Within PBEsol, TiIrO4 (space group Cmmm) (+2% uniaxial strain along [001]) is found to have a unit cell dimension a of 6.370 Å, a lattice parameter b of 6.389 Å, a c of 3.119 Å, a density ρ of 7.955 g cm⁻³, a mean nearest-neighbor separation of 1.967 Å and a shortest Ti–neighbor distance in the first coordination shell of 1.970 Å.